Compound, Theory, Vibrational contribution to the free energy at 50 K [meV atom⁻¹], Vibrational contribution to the free energy at 100 K [meV atom⁻¹], Vibrational contribution to the free energy at 200 K [meV atom⁻¹], Vibrational contribution to the free energy at 298 K [meV atom⁻¹], Vibrational contribution to the free energy at 600 K [meV atom⁻¹], Vibrational contribution to the free energy at 1000 K [meV atom⁻¹]
macedonite (lead titanate), DFT (r2SCAN), 57, 55, 42, 21, -81, -273